DFT results

At the PBE level, In2CS (11-20) in R3m (3.8 Å thick layer) (remark: doubtful: it includes the strain energy of another functional's geometry) shows a surface energy of 0.63 J/m².
According to PW91, the (010) surface of In2GaSb3 in Imm2 (13.8 Å film) has a surface energy of 0.41 J/m².